DFT results

amorphous SiO2 surface with an OH density of 4.1 nm⁻², reaction O-[C3H9Si]* + Ru(EtCp)(dmpd) → O-Ru(EtCp)* + [C3H9Si]dmpd (Ru(EtCp)(dmpd) = (2,4-dimethylpentadienyl)(ethylcyclopentadienyl)ruthenium) at a full inhibitor layer of (dimethylamino)trimethylsilane (bound by SiMe3(NMe2) + H* → SiC3H9* + C2H7N; 2.8 per nm²), less one molecule per cell,, A = 1.45 nm² per cell
functional: HSE06-D3(BJ)//r²SCAN+rVV10
remark: not checked against measurements; one patch of a glass that a learned potential made; the slab has a lower form
ΔE_r for forming the adsorbed products from the non-interacting reactants: 2.05 eV

Cl-elimination step cyclo[C(CH2CH3)(SiCl2)CHCHCHCH]* → cyclo[C(CH2CH3)(SiCl)CHCHCHCH]* + Cl* on a NiSi(111) slab with Ni/Si termination
functional: optB88-vdW//rev-vdW-DF2
remark: not checked against measurements; the surface itself rearranges
ΔE_rxn (species adsorbed separately): -0.53 eV

cubic ZrC (zirconium monocarbide) [#225], (211) facet, 15.4 Å slab, relaxed in the 1×1 cell, a cut that shares one atomic plane's atoms between the two sides, with C outermost on one side and Zr on the other
functional: DFT-r2SCAN
remark: may depend on the slab's thickness; a molecule has left the face, so the crystal has begun to decompose; r2SCAN probably overstates the clean faces' magnetism
vacuum work function (on the side cut with C outermost): 4.2 eV
vacuum work function (on the side cut with Zr outermost): 3.1 eV

reaction WH2Cp2* + H* → WH2(Cp)* + CpH* on W(110)
functional: RPBE//rev-vdW-DF2
remark: this method puts whole depositions too far uphill
ΔE_rxn (species adsorbed separately): -0.07 eV

anatase (titania), Ti-site Cu (Cu(Ti)), charge +2, spin 5/2, about Cs symmetry, nucleus: Cu with 6 O at 1.93 to 2.01 Å, part of the defect and with the most spin
functional: r²SCAN on HSE06 geometries
remark: transition-metal guests' couplings missed their lab check; a lower, rearranged state exists; the orbital term is left out, and may be large
anisotropic part (A∥ − A_iso)/2 of the ⁶³Cu hyperfine interaction: -1.50 MHz

InGaZnO4 (amorphous, low density, 5.53 g/cm³), In atom (bonded to 5 O; 3.74 Å from the defect) at an O vacancy holding one H (charge +1; as H on metal; the missing O was bonded to 3 Ga and 1 Zn; nearest metals Ga at 2.1 Å, Zn at 2.2 Å, Ga at 2.4 Å, Ga at 2.5 Å and Ga at 3.1 Å)
functional: LAK on r²SCAN geometries
remark: such values missed their lab check, which had only other elements; a learned potential made the glass; the structure isn't a minimum in HSE06
¹¹⁵In quadrupolar coupling constant C_Q: 238 MHz

cubic indium(III) oxide, O-site F (F(O)), +1 charge state, 1 × 10²⁰ defects per cm³, excluding phonon scattering by free carriers
functional: r²SCAN + T-matrix and Boltzmann transport
remark: this method missed its lab check on dopants that give free carriers; the defect's scattering is probably a little low; the change in the bonds probably reaches beyond the atoms calculated
average inverse phonon lifetime due to defects at 0.5 THz: 0.0036 ns⁻¹
average inverse phonon lifetime due to defects at 1 THz: 0.068 ns⁻¹
average inverse phonon lifetime due to defects at 1.5 THz: 0.41 ns⁻¹
average inverse phonon lifetime due to defects at 2 THz: 1.6 ns⁻¹
average inverse phonon lifetime due to defects at 3 THz: 11 ns⁻¹
average inverse phonon lifetime due to defects at 4 THz: 16 ns⁻¹

Ru(cyclo[CCHCHCHCH]) adsorbed on Ru(0001) precovered with 3.9 N per nm², in-plane cell area 1.02 nm²
functional: rev-vdW-DF2
remark: the layer rearranges into a higher form than its reference, and a lower one may exist; the search may have missed a lower arrangement of the layer
shortest bond from adsorbate Ru to surface Ru: 2.62 Å
minimum bond length from adsorbed-species carbon to surface ruthenium: 2.08 Å
max. Ru-C bond length (adsorbate): 2.27 Å
r_max(C–C), adsorbate-internal bonds: 1.47 Å

gas-phase reaction V(NtBu)Et3 → V(NtBu)HEt2 + C2H4
functional: CCSD(T)//PBE0-D3(BJ)
remark: not checked against measurements
enthalpy of reaction at 298 K: 111.2 kJ/mol

dissociation of adsorbed SiBr2I2 into SiBrI2* and Br* on Si-terminated t-WSi2(112) (tetragonal)
functional: optB88-vdW//rev-vdW-DF2
remark: the same calculation in rev-vdW-DF2 missed its lab check; an adsorbate has partly split; a pose with a barely broken bond is lower
forward barrier E_a,fwd, referenced to the adsorbed reactant: 0.15 eV

extra Bi atom in organosilicate glass (SiCOH) with CH2 as a quarter of its bridges, Fermi level in the centre of the gap
functional: r²SCAN+rVV10 on r²SCAN geometries
remark: not checked against measurements; the glass is a bond-switching model
energetically favored charge state: 0.00 e

reaction Ti(cyclo[CCHCHCHCH])* → Ti* + cyclo[CCHCHCHCH]* on Si-terminated C54-TiSi2(111) precovered with 2.2 Ti(Cp) per nm², in-plane cell area 1.82 nm²
functional: harmonic transition-state theory on rev-vdW-DF2
remark: this method missed its lab check on clean surfaces' barriers; only an estimate, as no saddle converged
log10(k_f/s⁻¹) at 200 °C: -7.9
log10(k_f/s⁻¹) at 300 °C: -4.1
log10(k_f/s⁻¹) at 400 °C: -1.5